Calculated properties

Crystal	Symmetry	System	Functional	Remark	Result	observed
cubic Ge (germanium)	#206	-	PBE	-	density of states within about 0.4 eV of the Fermi level 0.192 states/eV per atom	-
monoclinic ordered AlAs₀.₈₇₅Sb₀.₁₂₅	#6	neutral point defect Hᵢ, 32 atoms per supercell, pure elements as reference	LDA	doubtful: it includes the strain energy of another functional's geometry	defect formation energy 1.50 eV	-
orthorhombic Ru₂Pt	#71	(010) face, d_slab = 7.6 Å	BLYP	-	work function 4.51 eV	-
MgScSe2I	I-4m2	-	PBEsol	-	calculated widest gap near the Fermi level 1.699 eV; calculated gap between filled and empty levels 1.699 eV	-
tetragonal ZrLi	#129	(100) face, d_slab = 4.5 Å	LDA	doubtful: it includes the strain energy of another functional's geometry	surface energy 1.35 J/m²	-
trigonal ordered GaP₀.₅As₀.₅	#156	(11-20) face, d_slab = 5.9 Å	HSE06@PBE	-	electron affinity 4.31 eV	-
CsLiBr2	P4/nmm	neutral Br vacancy (6-fold site), 32-atom cell	r2SCAN	-	net spin moment of the cell 1 μB; largest spin moment on one atom 0.028 μB	-
B1 sodium bromide	-	(110) face, d_slab = 8.5 Å	HSE06	-	calculated smallest direct gap 4.818 eV	bulk NaBr (rock-salt, Fm-3m): band gap = 7.5 eV (approximate)
trigonal Ni₂In₃	#164	(10-10) face, d_slab = 11.5 Å	PBE	-	surface energy 1.15 J/m²	-
Ni3Fe	-	(111) film, about 8 Å thick	revPBE	-	net moment 1.22 μB per atom	-
GaAlB2N4	P3m1	Si substituting for Ga, 1 in 4	PBEsol	-	lattice constant a 2.842 Å; lattice constant c 9.459 Å; mean distance from the doped site to its 4 nearest neighbours 1.750 Å; change in volume per atom -1.330 %	-
Ir (iridium)	-	(001)-oriented slab, around 10 Å in thickness	PBEsol	-	density of states within about 0.2 eV of the Fermi level 1.016 states/eV per atom	-
3R-MoSSe	-	two-dimensional crystal, 1 layer thick	PBE+D3(BJ)	doubtful	ionization potential 5.97 eV	-
cubic YB₆ (yttrium hexaboride)	#221	neutral point defect V_Y, 28-atom host supercell	PBEsol	-	density of states within about 0.4 eV of the Fermi level 0.062 states/eV per atom	-
SnSiGe2	P3m1	Sb substituting for Ge (site 1 of 6), 1 in 18	PBE	doubtful	net spin moment of the cell 0.130 μB; largest spin moment on one atom 0.006 μB	-
ThSb (thorium monoantimonide)	-	(001)-oriented slab, about 13 Å thick, with tin in place of the outermost antimony	PBEsol	-	work function 3.97 eV	-